Calculated properties

At the hybrid DFT (HSE06) level, Al6Si5 (R-3c, no. 167) shows a theoretical E_gap of 1.00 eV.

According to SevenNet-0 (machine-learned potential), CdTiTeO6 (P312, no. 149) has a lowest Γ-point phonon frequency excluding acoustic modes (imaginary reported as negative) of 83.86 cm⁻¹.